First-principles data

crystal; symmetry; case; functional; static refractive index (HSE06, independent-particle approximation); HSE06 independent-particle birefringence in the long-wavelength limit
Al2 Ge1 N4 Zn1; I-42m, No. 121; wavelength: 589; HSE06 with independent particles, at long wavelengths; 2.09; 0.009